| crystal | theory | remark | work of separation [J/m²] |
|---|---|---|---|
| C2/m NbTe2(20-1) on F-43m ZnS(100) | r²SCAN+rVV10 | this method failed a lab check: work of separation | 0.33 |